{"formula": "the aqueous cleavage of the Si-N bond of Si(CH3)3-NHSiH3 (a cluster model of SiCN) by HO2⁻ (keeping its O-O bond)", "case": "3 further explicit waters, etchant at 1 mol/L, direct path with no adduct", "xc": "ωB97M-V/C-PCM//B3LYP-D4", "remark": "this method missed its lab check; ωB97M-V's Si-N barriers are far below those from measured etch rates", "effective activation Gibbs energy at 25 °C (maximum rise above the lowest preceding minimum, reactants included) [kJ mol⁻¹]": 84.3, "base-10 logarithm of the per-bond Eyring rate in s⁻¹ at 25 °C and an etchant concentration of 1 mol L⁻¹": -2.0}
{"formula": "ZrO2:Mg (Pca2₁, 6.25% cation-site substitution, 3.12% of O sites vacant for charge balance)", "case": "(001)-oriented film at +2% epitaxial strain, biaxial, one Zr30Mg2O62 special quasirandom structure, uniform switching through the Pbcm phase, oxygen ions passing through the cation planes", "xc": "r²SCAN+rVV10", "remark": "not checked against measurements; includes an atom's hop to another site", "ferroelectric switching energy barrier [meV per formula unit]": 159.1, "ΔE between final and initial polarization states, E_final − E_initial, with dopants kept on their original sites [meV per formula unit]": 20.8, "Ps along c (ΔP/2) [μC/cm²]": 73.3}
{"formula": "bare wurtzite ZnO(10-10)", "case": "surface Zn atom (bonded to 3 O, and to C of the adsorbate; 0.3 Å above the adsorbate-free surface's top heavy atom) beside the adsorbed product of the step GaMe3 → GaMe2* + Me*, coverage 0.75 per nm²", "xc": "r²SCAN ΔSCF on r²SCAN+rVV10 geometries", "remark": "its lab check passed, but had no case like this; its calibration, in a metal, may not carry over; the product may have lower forms", "Zn 2p3/2 BE (vs. E_vac of the adsorbate-free surface, one-point calibration to experiment) [eV]": 1025.86}
{"formula": "gaseous SnMe(OH)", "case": "name: hydroxo(methyl)tin", "xc": "binary-encounter-Bethe (BEB) theory on G0W0 levels//ωB97X-D3(BJ)", "remark": "not checked against measurements", "incident electron energy at maximum ionization cross section [eV]": 67}
{"formula": "β-Si3N4", "sg": "P6_3/m", "case": "B_Si–Ti_Si complex, most favourable atomic arrangement for each defect charge", "xc": "HSE06", "remark": "not checked against measurements", "lowest principal value of the elastic dipole tensor for q = -1, EF = E_VBM (positive = expansive) [eV]": -5.4, "intermediate principal value of the elastic dipole tensor (positive = expansive) for charge state -1, Fermi level at the VBM [eV]": 0.8, "largest eigenvalue of the defect force-dipole tensor at charge -1, with the Fermi level at the valence band edge (positive when the defect expands the lattice) [eV]": 2.6}
{"formula": "a single Al adatom at an A step (with a square microfacet), with Sb in every second site of its edge, of Al(111)", "xc": "transition-state theory on r²SCAN+rVV10", "remark": "this method missed its lab check on barriers; the adatom is metastable, as it's lower once it enters or rearranges the surface; the added element's arrangement is assumed", "rate constant k(25 °C) per path for hops along the step's lower edge [s⁻¹]": 1.2e+08, "rate constant k(100 °C) per path for hops along the step's lower edge [s⁻¹]": 9.3e+08, "rate constant k(250 °C) per path for hops along the step's lower edge [s⁻¹]": 9.9e+09, "rate constant k(400 °C) per path for hops along the step's lower edge [s⁻¹]": 3.7e+10}
{"formula": "bare Ir(111) surface", "case": "ordered monolayer of the phosphonic acid C6H2F5O3P (R-PO(OH)2 → RPO3H* + ½ H2, R = pentafluorophenyl), 3.93 molecules/nm², 2 per cell", "xc": "rev-vdW-DF2", "remark": "this kind of calculation missed its lab check; such tilts were far too large", "mean θ_tilt (tail axis to surface normal) [degrees]": 14}
{"formula": "Al(C2H5)Cl2 adsorbed on Al-terminated D023-ZrAl3(110)", "xc": "rev-vdW-DF2", "ΔE_ZPE,ads [eV]": 0, "net QTAIM charge on the adsorbate [e]": -1.11, "adsorbate-induced work function change, one adsorbate per 1.47 nm² [eV]": 0.25, "highest harmonic vibrational frequency of the adsorbate [cm^-1]": 2963}
{"formula": "Ga2O3 in the amorphous state", "case": "O atom (bonded to 3 Ga at 1.86 to 1.90 Å) (the 3rd highest in coupling of 4 such), defect-free, melt-quenched sample 7", "xc": "r2SCAN", "remark": "such values missed their lab check; a learned potential made the glass", "C_Q (e²qQ/h) of ¹⁷O [MHz]": 5.93, "quadrupole asymmetry parameter η": 0.34}
{"formula": "WSi2", "sg": "I4/mmm", "case": "dissolved Be, element-rich limits at μi = μi(pure element) or where a vacancy formation energy reaches zero, other compounds neglected", "xc": "r2SCAN", "remark": "this method missed its lab check; may not be converged with the cell's size; this route is in doubt", "activation energy for Si-vacancy-mediated diffusion at equilibrium under W-rich conditions, referenced to the most stable site [eV]": 2.70, "activation energy for Si-vacancy-mediated diffusion at equilibrium under Si-rich conditions, referenced to the most stable site [eV]": 3.16}
{"formula": "elementary step CH2CH(CH)O* + O* → CHCH(CH)O* + OH* on Rh(100)", "xc": "harmonic transition-state theory on rev-vdW-DF2", "remark": "this method missed its lab check on barriers", "log10 of the forward rate coefficient in s⁻¹ per surface site at 200 °C, for unit coverages of the reactants": 1.9, "log10 of the forward rate coefficient in s⁻¹ per surface site at 300 °C, for unit coverages of the reactants": 3.7, "log10 of the forward rate coefficient in s⁻¹ per surface site at 400 °C, for unit coverages of the reactants": 5.1, "log10(k_rev/s⁻¹) at 300 °C, per site at unit coverages": 4.4}
{"formula": "sinoite (Si2N2O)", "case": "Cr_Si, net spin moment: 3 μB for charge -1, 4 μB for charge -2", "xc": "HISS + one-dimensional multiphonon theory with HSE06 coupling", "remark": "depends on where the coupling is taken; such values missed their lab check badly, and real capture can be far faster", "σn (direct multiphonon, 300 K, q = -1) [cm²]": 2.9e-20}
{"formula": "Au substituting for Ti in amorphous TiB2", "case": "averaged over the different sites", "xc": "RPBE on r²SCAN geometries", "remark": "not checked against measurements; a learned potential made the glass; other atoms move most in some hops; some hops don't start from their lowest state; some hops end in hardly any well; sites were chosen for an easy hop of the host's atom", "jump barrier into an adjacent titanium vacancy [eV]": 0.79}
{"formula": "antipolar orthorhombic (Pbca) HfO2 doped with 6.25 cat.% Sc, charge-compensated by oxygen vacancies on 1.56% of the O sites", "case": "epitaxially strained to the (001) plane of the polar phase at -1% biaxial strain, in its own lowest-energy orientation, single Hf30Sc2O63 SQS", "xc": "HSE06 on r²SCAN+rVV10 geometries", "remark": "not checked against measurements", "calculated band-gap energy (counting any defect levels) [eV]": 5.1}
{"formula": "protolytic elimination of HCl from Ta(CH3)3Cl2 + HI to form Ta(CH3)3ClI in the gas phase", "xc": "ωB97M-V//ωB97X-D3(BJ)", "remark": "this method missed its lab check on transition metals' reaction enthalpies", "ΔrH(298 K) [kJ mol⁻¹]": 26.3, "free enthalpy of reaction ΔrG at 100 °C and 1 bar [kJ mol⁻¹]": 24.4, "free enthalpy of reaction ΔrG at 200 °C and 1 bar [kJ mol⁻¹]": 24.1, "free enthalpy of reaction ΔrG at 300 °C and 1 bar [kJ mol⁻¹]": 23.8, "free enthalpy of reaction ΔrG at 400 °C and 1 bar [kJ mol⁻¹]": 23.5}
{"formula": "unsaturated bond on a Ga atom bonded to three N atoms, close to the interface of SiO2 on the polar faces of GaN", "case": "0.7 Å into the GaN from interface 1, the Ga face, (0001), of GaN against SiO2, total charge 0, reaction: Ga• + H2S → Ga-SH + H", "xc": "RPBE", "remark": "one path at one site in one model; a route with other bond changes is lower; the released atom ends up bonded, not free; more than one step, with one saddle converged; not checked against measurements", "ETS − EIS [eV]": 1.47, "barrier height for the reverse reaction [eV]": 0.82}